Calculated properties

RPBE predicts that Cs2BrI (#123) has a ΔE_f of -1.66 eV per atom. DFT (LDA) predicts that polar orthorhombic HfO2 (#29) (remark: doubtful: it includes the strain energy of another functional's geometry) has a ΔE_f of -4.04 eV per atom. In the lab, HfO2 (phase not stated) shows a formation enthalpy of -266 kcal/mol (298 K).